crystal & symmetry & theory & remark & formation enthalpy [eV per atom] \\
\hline
calcium lead tungsten oxide Ca$_{2}$PbWO$_{6}$ & C2/m, No. 12 & DFT-r2SCAN & - & -2.51 \\
Ru-Ir-Ni-Al compound RuIrNiAl$_{3}$ & P4mm, No. 99 & DFT-r2SCAN & - & -0.85 \\
Sr-Mg-Pd compound SrMg$_{3}$Pd$_{2}$ & P6/mmm, No. 191 & DFT-HSE06 & doubtful: it includes the strain energy of another functional's geometry & -0.60 \\
Ga$_{3}$AlIn$_{2}$As$_{4}$Sb$_{2}$ & Cm, No. 8 & MACE-MPA-0 (machine-learned potential) & - & -0.21 \\
scandium zirconium phosphide ScZrP$_{2}$ & I4$_{1}$/amd, No. 141 & DFT-r2SCAN & - & -1.65 \\
silver zirconium phosphide Ag$_{2}$ZrP$_{2}$ & P$\bar{3}$m1, No. 164 & PET-OMat-S (machine-learned potential) & - & -0.44 \\
Ni2InAuSn2 & P-4m2 & DFT-HSE06 & - & -0.16 \\
Li-Ti-Rh-Pb compound LiTiRhPb & F$\bar{4}$3m, No. 216 & rMS-RPBEl & - & -0.45 \\